At the PBEsol on HSE06 geometries level, the V_C-Sc_Si complex in 4H-SiC (4H polytype, charge 0, spin 1/2, on the hexagonal site of C and the quasi-cubic site of Si, about Cs symmetry, nucleus: Si with 4 C at 1.88 to 1.89 Å, 6.28 Å from the atom with the most spin, mean of 2 alike) (remark: the isotropic part lacks core polarization) shows an isotropic hyperfine constant a(²⁹Si) of -14.2 MHz and an anisotropic ²⁹Si hyperfine constant b (A∥ = a + 2b) of -1.11 MHz. According to ωB97X-D3(BJ), the reactant complex of the gas-phase abstraction Ti(CH3)2Cp2 + OH → Ti(CH2)(CH3)Cp2 + H2O (doublet state) has a r_C–H (bond cleaved in the reaction) of 1.10 Å, a bond order (Mayer) of the C–H bond broken on going from reactants to products of 0.92, an O–H distance (bond formed in the reaction) of 3.06 Å and a MBO(O–H) for the bond formed during the reaction of 0.00. According to HISS, the C_O defect in hexagonal La2O3 (overall spin moment 1 μB when the defect charge is +5, 0 μB when it is +4, metastable arrangement when it is +4) (remark: one charge is never the lowest (negative U); an unsure charge correction) has a ΔQ (+5/+4) of 2.82 amu^½ Å and a largest single-atom relaxation between charge states +5 and +4 of 0.24 Å. At the r2SCAN+rVV10 level, adsorbed BF3 on clean AlN(10-10) (not dissociated, surface concentration 1.08E14 cm-2) (remark: at best metastable, as a reacted form is lower in r2SCAN+rVV10; a bond of the surface opens) shows a shortest bond from adsorbate F to surface Al of 1.86 Å, a shortest bond from adsorbate B to surface N of 1.56 Å and a largest change in B-F bond length on adsorption of 0.196 Å.